Simulation summary

| Crystal | Space group | Functional | V/N [Å^3/atom] |
|---|---|---|---|
| RuNiSi2 | P4/mmm | r2SCAN | 11.7 |